Simulation summary

wurtzite GaN in P63mc, O interstitial, C3v-symmetric defect, net charge -2 | HSE06 at r²SCAN's lattice | mean distance from O to 3 Ga neighbours (for the defect's O): 1.885 Å